Simulation summary

rhombohedral Al2NP (space group R3m) / AK13 / median of the optical transition energies 6.471 eV
α-PbO2-type SnO2 (space group Pbcn), -2.4% uniaxial strain along [001] / r²SCAN / median of the optical transition energies 9.775 eV / energy relative to the unstrained structure 5.494 meV atom⁻¹ / uniaxial normal stress (compression negative) -5.835 GPa
SnGeO2 (space group Pc), +1% biaxial strain in the (010) plane / HSE06+BSE / median of the optical transition energies 4.266 eV
monoclinic YLuCd2P2O2 (space group P2/m), in the YLuZn2P2O2 lattice / r²SCAN / median of the optical transition energies 5.152 eV
trigonal Al6NP4As (space group P3m1), at a pressure of 2 GPa / PBEsol / median of the optical transition energies 4.765 eV
tetragonal CaSnN2 (space group P4/nmm), in the CaZrN2 lattice / HSE06+BSE / median of the optical transition energies 5.333 eV
rhombohedral Ag3SnF7 (space group R3m) / PBEsol / median of the optical transition energies 7.035 eV
orthorhombic ordered Sn0.25Ge0.75Se0.75Te0.25 (space group Amm2), -1% biaxial strain parallel to (100) / mBJ / median of the optical transition energies 1.946 eV
trigonal WTeO6 (space group P-3) / HLE17 / median of the optical transition energies 4.226 eV
tetragonal barium zirconate (space group I4/mcm), under +6.75% shear between [100] and [001] / optPBE-vdW / median of the optical transition energies 7.948 eV / energy relative to the unstrained structure 17.84 meV atom⁻¹ / shearing stress 5.671 GPa
monoclinic Cs2TiF2Cl4 (space group C2/m) / PBEsol / median of the optical transition energies 8.510 eV
trigonal Al2B6N5P3 (space group P3m1), +1% strain applied along the [1-100] axis / r²SCAN / median of the optical transition energies 7.688 eV / energy relative to the unstrained structure 0.984 meV atom⁻¹ / uniaxial normal stress (compression negative) 2.914 GPa